| compound | symmetry | case | method | surface formation energy [J m⁻²] |
|---|---|---|---|---|
| Ag8Ta3Nb4AsO24 | I4/mmm | (101) surface | DFT-r2SCAN | 0.7 |
| Mg8InSb7F40 | P1 | (001) surface | DFT-r2SCAN | 0.4 |